DFT results

r2SCAN+rVV10 gives a neutral Cu-on-Pd antisite in PdCuAl2 (space group P4/mmm) (32-atom cell) a DOS within ~0.4 eV of EF of 0.197 states/eV per atom.
HSE06 predicts that In2Al5P4Sb3 (space group Cm) has a calculated largest Eg near the Fermi energy of 1.121 eV and a calculated ε(lowest unoccupied) − ε(highest occupied) of 1.121 eV.